Calculated properties

Q: What does HSE06+D3 give for a sheet of PoHgSe2 in C2/m (1 layer)?
A: The electron affinity is 3.64 eV.

Task: estimate the r2SCAN+D3(BJ) result for an atomically thin sheet of InBiSb2Te6 in Pm (1 layer) (remark: doubtful).
Answer: electron affinity 4.79 eV

Q: What does PBEsol give for the (010) face of Al2GaB2N5 in Imm2 (14.3 Å film)?
A: The electron affinity is 2.18 eV.

Task: estimate the r2SCAN+D3(BJ) result for a sheet of YInSe3 in P3m1 (1 layer) (remark: doubtful).
Answer: electron affinity 6.32 eV

Task: estimate the HSE06 result for the (010) face of SnCuSbSe3 in P21/m (10.0 Å film).
Answer: electron affinity 4.25 eV

Task: estimate the PBEsol result for the (11-20) surface of Sr3SSe2 in P-3m1 (8.7 Å film).
Answer: electron affinity 2.13 eV

Q: What does HSE06+D3 give for an atomically thin sheet of SrS2O6 in R3 (3 layers)?
A: The electron affinity is 1.90 eV.

Q: What does SCAN give for a sheet of Pt3S2Te2Se2?
A: The electron affinity is 4.34 eV.

Q: What does PBEsol give for the (001) face of rutile HfO2 in P42/mnm (4.8 Å film)?
A: The electron affinity is 2.17 eV.
As measured, HfO2 (phase not stated) has an electron affinity of 2.5 eV.

Q: What does HISS give for an atomically thin sheet of TeSe2 in R-3m (2 layers)?
A: The electron affinity is 5.09 eV.

Task: estimate the r2SCAN result for the (001) face of BiScO3 in Pnma (11.1 Å film).
Answer: electron affinity 2.56 eV

Q: What does HSE06 give for the (100) face of RhLaAsO in P4/nmm (8.2 Å film) (remark: doubtful)?
A: The electron affinity is 3.50 eV.